Na4Pu3WN8 (C2/m); r2SCAN; nearest-neighbour W–N distance: 2.08 Å; nearest-neighbour Pu–N distance: 2.10 Å; nearest-neighbour Na–N distance: 2.54 Å
cubic MgZrRhIn (F$\bar{4}$3m, #216); r2SCAN; nearest-neighbour Mg–In distance: 2.86 Å; nearest-neighbour Mg–Zr distance: 2.86 Å; nearest-neighbour Zr–Rh distance: 2.86 Å
tetragonal La$_2$Y$_9$Sc (P4/mmm, #123); r2SCAN; nearest-neighbour Y–Sc distance: 3.56 Å; shortest Y–Y bond length: 3.56 Å; nearest-neighbour La–Y distance: 3.60 Å
monoclinic C$_{14}$H$_{18}$Br$_4$GeN$_2$ (C2/m, #12); r2SCAN+rVV10; nearest-neighbour H–C distance: 1.08 Å; nearest-neighbour N–C distance: 1.34 Å; shortest C–C bond length: 1.39 Å; nearest-neighbour N–Ge distance: 2.11 Å; nearest-neighbour Ge–Br distance: 2.45 Å
monoclinic La$_4$RhGe (C2/c, #15); r2SCAN; nearest-neighbour La–Rh distance: 2.76 Å; nearest-neighbour La–Ge distance: 3.19 Å
tetragonal LiLa$_5$Te$_8$ (I$\bar{4}$, #82); r2SCAN+rVV10; nearest-neighbour Li–Te distance: 3.14 Å; nearest-neighbour La–Te distance: 3.21 Å
orthorhombic TaPdSi (Pnma, #62); r2SCAN; nearest-neighbour Pd–Si distance: 2.40 Å; nearest-neighbour Ta–Si distance: 2.68 Å
tetragonal SrCaCuO$_2$Cl$_2$ (I4mm, #107); r2SCAN; nearest-neighbour Cu–O distance: 1.95 Å; nearest-neighbour Ca–O distance: 2.46 Å; nearest-neighbour Sr–O distance: 2.62 Å; nearest-neighbour Cu–Cl distance: 2.73 Å
orthorhombic V$_3$Rh$_2$Pt (Imma, #74); r2SCAN; nearest-neighbour V–Rh distance: 2.63 Å; nearest-neighbour V–Pt distance: 2.67 Å
Au$_3$Zn (R2); r2SCAN; nearest-neighbour Au–Zn distance: 2.69 Å
hexagonal Ca$_2$Mg$_{12}$Au$_7$ (P$\bar{6}$, #174); r2SCAN; nearest-neighbour Mg–Au distance: 2.67 Å; nearest-neighbour Ca–Au distance: 3.29 Å
Hf2NiRh (P21/m); r2SCAN; nearest-neighbour Hf–Ni distance: 2.64 Å; nearest-neighbour Hf–Rh distance: 2.69 Å
monoclinic InSbTe$_4$ (C2/m, #12); r2SCAN+rVV10; nearest-neighbour In–Te distance: 2.94 Å; nearest-neighbour Sb–Te distance: 3.03 Å
hexagonal LaPoF (P6$_3$/mmc, #194); r2SCAN; nearest-neighbour La–F distance: 2.51 Å; nearest-neighbour La–Po distance: 3.43 Å
monoclinic Pb$_4$Zn$_2$Si$_3$O$_{11}$(SO$_4$) (P2$_1$, #4); r2SCAN; nearest-neighbour S–O distance: 1.46 Å; nearest-neighbour Si–O distance: 1.61 Å; nearest-neighbour Zn–O distance: 1.92 Å; nearest-neighbour Pb–O distance: 2.30 Å
orthorhombic Y$_3$CS$_2$ (Immm, #71); r2SCAN; nearest-neighbour Y–C distance: 2.50 Å; nearest-neighbour Y–S distance: 2.73 Å